compound; space group; theory; remark; result
PuTl2I4Br2; C2/m; r²SCAN+rVV10; -; "calculated Eg^dir 0.70 eV; calculated band gap with SOC 0.68 eV"
Ni4HoB; P6/mmm; r²SCAN; -; "optical reflectivity R at 450 nm 58 %; optical reflectivity R at 550 nm 62 %; optical reflectivity R at 633 nm 63 %; optical reflectivity R at 650 nm 62 %"
La2Mo2O7; I41/a; r²SCAN+U; -; "absolute value of eQV_zz/h at the molybdenum nucleus 5.26 MHz; max. NQR freq. (Mo) 1.44 MHz"
IrCu2GdSr2O8; P4/mmm; HSE; -; calculated E_gap 0.30 eV
PuRb3F6; C2; r²SCAN shifted to the HSE06 gap; -; "threshold energy for direct absorption of 1 per micrometer 5.56 eV; calculated optical absorption onset relative to Eg 2.20 eV; threshold energy for direct absorption of 10 per micrometer 5.99 eV; linear absorption coefficient (direct transitions, 589 nm) 0.00 per μm; ideal PCE at 0.5 μm absorber thickness (direct transitions only) 0.1 %"
YMg2S3; P-3m1; r²SCAN; -; maximum ρλ over the transport axes 219 ×10⁻¹⁶ Ω m²
Mo4W2VNb2; C2/m; r²SCAN; -; N(EF) 0.49 per eV per atom
Ti4CON2; P2/m; r²SCAN; -; "L* 78; redness (a*) 4; CIELAB b* (+ yellow, − blue) 24; CIELAB chroma C* 24"
In3Rh2Mg2; C2/m; r²SCAN; -; "real part of the dielectric function at 633 nm -1.8; dielectric loss factor ε″ at 633 nm wavelength 17"
In3Rh2Ba4; C2/m; r²SCAN; -; "number of 5p electrons per indium atom in filled states 2.5; occupied In 5p band centre relative to EF -1.82 eV"
C5H11O6P; P-1; r²SCAN+rVV10; -; "m*_DOS (electrons) 1.5 m_e; NC (300 K) 4.4e+19 cm^-3; spacing of the two lowest CBs 0.69 eV; hole effective mass 4.1 m_e; mdh* 3.8 m_e; effective valence band density of states (300 K) 1.9e+20 cm^-3"
Pu2MnSrN4; Cmcm; r²SCAN; -; "number of 2p electrons per nitrogen atom in filled states 4.1; mean energy of the filled nitrogen 2p states measured from the valence band edge -3.07 eV"
Rh3Fe4; I4/mmm; r²SCAN; -; "logarithmic volume derivative of the magnetic moment 0.42; bulk modulus B 203 GPa"
TaPt6Ag; P4/mmm; r²SCAN; -; "Vzz(Ta) -4.10 ×10²¹ V/m²; ηQ(Ta) 0.00; absolute value of eQV_zz/h at the tantalum nucleus 314 MHz; max. NQR freq. (Ta) 67.3 MHz; Vzz(Ag) 3.20 ×10²¹ V/m²; ηQ(Ag) 0.00"
Pd2TeO6; P4_2/mnm; r²SCAN; -; "elastic constant C11 226 GPa; elastic constant C12 168 GPa; elastic constant C13 177 GPa; elastic constant C33 379 GPa; elastic constant C44 68.5 GPa; elastic constant C66 142 GPa"
Ni5Si3; I4cm; r²SCAN; -; "number of 3d electrons per nickel atom in filled states 8.9; occupied Ni 3d band centre relative to EF -2.59 eV; number of 3p electrons per silicon atom in filled states 3.1; occupied Si 3p band centre relative to EF -4.94 eV"
GaAgY; C2/m; r²SCAN; -; "number of 4p electrons per gallium atom in filled states 2.6; occupied Ga 4p band centre relative to EF -2.34 eV"
AlWSi; Fdd2; r²SCAN; -; mean atomic volume 14.2 Å^3/atom
Sc2Mo4Si5; Ibam; r²SCAN; metallic, and in good metals electrons carry most of the heat; "K/μ 1.64; longitudinal sound velocity vL 7.53 km/s; vt 4.37 km/s; mean sound velocity vm 4.85 km/s; Debye temp. 583 K; minimal lattice thermal conductivity (k_min) 1.5 W/mK"
ZnCo2Y6; Immm; r²SCAN; metallic, and in good metals electrons carry most of the heat; "K/μ 1.91; longitudinal sound velocity vL 4.09 km/s; vt 2.27 km/s; mean sound velocity vm 2.53 km/s; Debye temp. 258 K; minimal lattice thermal conductivity (k_min) 0.56 W/mK"
SrCoPdGe2; I-4m2; r²SCAN; -; mean atomic volume 19.0 Å^3/atom
BaRbBr3; Pnma; HSE; -; "calculated Eg^dir 5.47 eV; calculated band gap with SOC 5.36 eV; calculated SOC-corrected minimum direct gap 5.36 eV"
Pd6Sr2SiSb; C2/m; r²SCAN; -; mean atomic volume 21.6 Å^3/atom
GaTa2Hf; Cmcm; r²SCAN; -; "elastic constant C44 70.8 GPa; elastic constant C55 109 GPa; elastic constant C66 60.4 GPa"
PdNiSc3; P2_1/m; r²SCAN; -; "absolute value of eQV_zz/h at the palladium nucleus 141 MHz; max. NQR freq. (Pd) 41.8 MHz"
ZrSc3C2S2; P3m1; r²SCAN; -; "ωp 3.08 eV; root-mean-square Fermi velocity 4.49 ×10⁵ m/s; resistivity–mean free path product (ρλ) 24.5 ×10⁻¹⁶ Ω m²; min. plasma freq. 0.84 eV; maximum Drude plasma frequency 3.72 eV; product of resistivity and electron mean free path along the most favourable axis 17.1 ×10⁻¹⁶ Ω m²"
Al4RhBa; Pmma; r²SCAN; -; "elastic constant C11 121 GPa; elastic constant C12 46.8 GPa; elastic constant C13 27.8 GPa; elastic constant C22 129 GPa; elastic constant C23 35.5 GPa; elastic constant C33 75.6 GPa"
GaCaBa2Te5; Cmc2_1; r²SCAN+rVV10; -; "calculated Eg^dir 0.32 eV; calculated band gap with SOC 0.12 eV"
SnIn2NiO6; R3; HSE; -; largest sphere-integrated Ni moment magnitude 1.73 Bohr magnetons
ZnPt9Ti2; P4/mmm; r²SCAN; -; "average Bader volume of Ti 8.7 Å³; average Bader volume of Pt 16.9 Å³; average Bader volume of Zn 10.1 Å³"
HgAg2GeTe2Se2; C2; r²SCAN+rVV10; -; "Vzz(Ag) -6.54 ×10²¹ V/m²; ηQ(Ag) 0.82; Vzz(Ge) -1.39 ×10²¹ V/m²; ηQ(Ge) 0.36; absolute value of eQV_zz/h at the germanium nucleus 6.61 MHz; max. NQR freq. (Ge) 1.09 MHz"
Os2KRb3O8; P-3m1; r²SCAN; -; formation energy from the elements -1.51 eV/atom